{"compound": "Sc6Mn2Zn", "space_group": "Immm", "method": "r2SCAN + spin-orbit coupling", "MAE per unit volume [MJ/m³]": 0.056, "magnetocrystalline anisotropy energy [meV per magnetic atom]": 0.033, "μ₀H_K [T]": 0.54, "magnetic hardness parameter κ": 1.03, "theoretical maximum energy product [kJ/m³]": 13}
{"compound": "Zr2MnZn", "space_group": "P4/mmm", "method": "r2SCAN + spin-orbit coupling", "MAE per unit volume [MJ/m³]": -0.28, "magnetocrystalline anisotropy energy [meV per magnetic atom]": -0.13}
{"compound": "FeNiPd", "space_group": "C2/m", "method": "r2SCAN + spin-orbit coupling", "MAE per unit volume [MJ/m³]": 0.74, "magnetocrystalline anisotropy energy [meV per magnetic atom]": 0.087, "μ₀H_K [T]": 1.5, "magnetic hardness parameter κ": 0.77, "theoretical maximum energy product [kJ/m³]": 310}
{"compound": "Mn2Cu3Ge", "space_group": "P63/mmc", "method": "r2SCAN + spin-orbit coupling", "MAE per unit volume [MJ/m³]": 0.028, "magnetocrystalline anisotropy energy [meV per magnetic atom]": 0.0070}
{"compound": "Sc4MnRh5", "space_group": "P4/mmm", "method": "r2SCAN + spin-orbit coupling", "MAE per unit volume [MJ/m³]": -0.24, "magnetocrystalline anisotropy energy [meV per magnetic atom]": -0.24}
{"compound": "Ni5Cu", "space_group": "P-6m2", "method": "r2SCAN + spin-orbit coupling", "MAE per unit volume [MJ/m³]": -1.79, "magnetocrystalline anisotropy energy [meV per magnetic atom]": -0.14}
{"compound": "Ti2MnCoIr2Ga2", "space_group": "P-4m2", "method": "r2SCAN + spin-orbit coupling", "MAE per unit volume [MJ/m³]": -1.69, "magnetocrystalline anisotropy energy [meV per magnetic atom]": -0.59}
{"compound": "RhPd14In", "space_group": "Amm2", "method": "r2SCAN + spin-orbit coupling", "MAE per unit volume [MJ/m³]": 0.50, "magnetocrystalline anisotropy energy [meV per magnetic atom]": 0.75, "μ₀H_K [T]": 4.9, "magnetic hardness parameter κ": 3.07, "theoretical maximum energy product [kJ/m³]": 13}
{"compound": "Ni5Pt6Ga", "space_group": "Cmmm", "method": "r2SCAN + spin-orbit coupling", "MAE per unit volume [MJ/m³]": 1.67, "magnetocrystalline anisotropy energy [meV per magnetic atom]": 0.33, "μ₀H_K [T]": 9.4, "magnetic hardness parameter κ": 3.24, "theoretical maximum energy product [kJ/m³]": 40}
{"compound": "TaMnRh2", "space_group": "I4/mmm", "method": "r2SCAN + spin-orbit coupling", "MAE per unit volume [MJ/m³]": -0.075, "magnetocrystalline anisotropy energy [meV per magnetic atom]": -0.028}
{"compound": "AlCrMoO6", "space_group": "P42nm", "method": "r2SCAN + spin-orbit coupling", "MAE per unit volume [MJ/m³]": -0.071, "magnetocrystalline anisotropy energy [meV per magnetic atom]": -0.040}
{"compound": "CrNb2S6", "space_group": "C2/m", "method": "r2SCAN + spin-orbit coupling", "MAE per unit volume [MJ/m³]": 0.028, "magnetocrystalline anisotropy energy [meV per magnetic atom]": 0.031}